## WC-type ZrSe [P-6m2], (11-20) surface, 10.6 Å film
MS-PBEl results
calculated band gap: 0.00 eV